Calculated properties

InPd [Pm-3m, #221] by optB88-vdW => volume 18.3 Å³/atom
AlTi [Pnma, #62] by HSE12s => volume 15.9 Å³/atom
NbRuIrCo [Pmmm], +1.6% biaxial strain in the (001) plane by DFT-PBEsol => volume 13.8 Å³/atom
ReK2RbO4 [I-4, #82] by LC-ωPBE => volume 19.6 Å³/atom
Mg2Cd3S3Se2 [R3m], +1.5% biaxial strain in the (0001) plane by OFR2 => volume 25.5 Å³/atom
Ta2Zr2SiGe [Imma, #74], biaxial ε∥ = +1%, (001) plane by DFT-r2SCAN => volume 18.7 Å³/atom
YTeH [C2/m, #12] by r2SCAN+rVV10 => volume 32.1 Å³/atom
Mg3HgS2Te2 [P3m1, #156] by MACE-MPA-0 (machine-learned potential) => volume 29.4 Å³/atom
Zn2PdLaCa [C2, #5] by AM05 => volume 21.6 Å³/atom
CGe3Si [Imm2, #44] by GFN1-xTB (tight binding) => volume 19.0 Å³/atom
TaCo2Sb2 [P-3m1] by PET-OMat-S (machine-learned potential) => volume 21.5 Å³/atom
ordered Sr0.5Ca0.5As [P-6m2, #187] by DFT-PBEsol => volume 27.9 Å³/atom